Calculated properties

formula	symmetry	system	theory	remark	energy of formation [eV]
Ba₄PtO₆	R3̄c, No. 167	Baᵢ× defect, 44-atom supercell, referenced to the pure elements	r2SCAN	-	2.74
SrLaTi2O6	Pmn21	neutral La-on-Sr antisite, 40-atom cell, from the pure elements	PBEsol	-	-0.22
LaZrNi₂Ge₂	P3̄m1, No. 164	Ni_La× defect, 24-atom supercell, referenced to the pure elements	HSE06	doubtful: it includes the strain energy of another functional's geometry	4.07
VRh₂Pt	Ama2, No. 40	Rh_V× defect, 32-atom supercell, referenced to the pure elements	PET-OMat-S (machine-learned potential)	-	2.02
Sr2Pd4GeAs3	P-4m2	neutral As vacancy (4-fold site), 30-atom cell, from the pure elements	HSE06	doubtful: it includes the strain energy of another functional's geometry	1.37
TiMoSeTe₃	P3m1, No. 156	V_Ti× defect (site 2 of 2), 36-atom supercell, referenced to the pure elements	MACE-MPA-0 (machine-learned potential)	doubtful: it includes the strain energy of another functional's geometry	3.03
Y₈CTe₃S₃	R3̄m, No. 166	Te_Y× defect (5-fold site), 30-atom supercell, referenced to the pure elements	LDA	doubtful: it includes the strain energy of another functional's geometry	1.74
TiTa2NbC4	R3m	neutral Ti-on-Ta antisite (site 2 of 2), 32-atom cell, from the pure elements	r2SCAN	-	-1.04
Ca₆Au₅Cu	Cmmm, No. 65	Ca_Au× defect (site 1 of 3), 36-atom supercell, referenced to the pure elements	r2SCAN	doubtful	2.07
Lu₅Si₃O	Fmmm, No. 69	V_Lu× defect (17-fold site), 36-atom supercell, referenced to the pure elements	OFR2	doubtful: it includes the strain energy of another functional's geometry	2.33
4H-BaCrO3	P63/mmc	neutral Ba vacancy (site 1 of 2), 40-atom cell, from the pure elements	r2SCAN	not the ground state; doubtful: it includes the strain energy of another functional's geometry	7.75
Sc₅Se₄	I4/m, No. 87	V_Se× defect, 27-atom simulation cell, Sc-rich chemical potentials	LDA	doubtful: it includes the strain energy of another functional's geometry	1.62
Mg₂CdO₃	Cc, No. 9	V_Mg× defect (site 2 of 2), 36-atom supercell, referenced to the pure elements	MS1	doubtful: it includes the strain energy of another functional's geometry	8.45
Hf₃Fe₈Ga	Cm, No. 8	V_Fe× defect (site 2 of 4), 36-atom supercell, referenced to the pure elements	SevenNet-l3i5 (machine-learned potential)	-	1.93
Pb3TiSn2O9	P3m1	neutral Sn vacancy (site 1 of 2), 30-atom cell, from the pure elements	PBEsol	-	9.80
BaSn₂O₃	Pca2₁, No. 29	V_O× defect (site 2 of 3), 24-atom supercell, referenced to the pure elements	PBEsol	-	3.90
Ir₇Cu	Fm3̄m, No. 225	V_Cu× defect, 32-atom simulation cell, Ir-rich chemical potentials	MACE-MPA-0 (machine-learned potential)	-	1.77
FrRb₂Ag₃Sb₂	R3̄m, No. 166	Fr_Rb× defect, 32-atom supercell, referenced to the pure elements	r2SCAN-L	doubtful: it includes the strain energy of another functional's geometry	0.19
NiAg₅Cu₆Sn₄	Pm, No. 6	V_Ag× defect (site 4 of 5), 32-atom supercell, referenced to the pure elements	PBEsol	-	0.37
CuAsO₂	-	V_Cu× defect in a sheet, 32-atom supercell, referenced to the pure elements	r2SCAN	-	0.32
Sc₃CuZn₃Si₂	P31m, No. 157	Zn_Si× defect, 27-atom supercell, referenced to the pure elements	HSE06	doubtful: it includes the strain energy of another functional's geometry	1.21
Sn₂Si₅C₆Ge	P1, No. 1	Ge_Si× defect (site 3 of 5), 28-atom supercell, referenced to the pure elements	PBEsol	-	0.82
CaMo₂Ge₂C	P4/mmm, No. 123	Ca_Mo× defect, 24-atom supercell, referenced to the pure elements	r2SCAN	-	1.81
K4Ag2SbBi	Amm2	neutral Sb vacancy, 32-atom cell, from the pure elements	r2SCAN+D3(BJ)	doubtful	3.17
HfTiMoCu	P4mm	neutral Hf vacancy, 32-atom cell, from the pure elements	PBEsol	-	3.44
UO2	Fm-3m	neutral U vacancy, 24-atom cell, O-rich	PBEsol	-	-6.25
La₆Al₂O	Fm3̄m, No. 225	La_Al× defect, 36-atom supercell, referenced to the pure elements	PBEsol	-	1.49
HgZn₅Se₃Te₃	P3m1, No. 156	Se_Zn× defect (site 3 of 5), 36-atom supercell, referenced to the pure elements	MACE-MPA-0 (machine-learned potential)	-	2.44
ZrTiN₂	P4mm, No. 99	Zr_Ti× defect (site 3 of 3), 48-atom supercell, referenced to the pure elements	PET-OMat-S (machine-learned potential)	-	-0.16
Li2CaThTe4	P2/m	neutral Cu interstitial, 32-atom cell, from the pure elements	PBEsol	-	0.67
Ba₄Ga₂O	P2₁/m, No. 11	Gaᵢ× defect, 28-atom supercell, referenced to the pure elements	PBEsol	-	-0.90
alpha-K₂ZnBr₄	-	V_Zn× defect, 28-atom supercell, referenced to the pure elements	TM	doubtful: it includes the strain energy of another functional's geometry	4.21